{"formula": "a single Ru adatom on Cu(100) under 3% of biaxial compression", "xc": "RPBE", "remark": "the same calculation in r2SCAN+rVV10 missed its lab check on metal adatoms", "energy of adsorption from the free atom (negative for stable adsorption) [eV]": -3.165}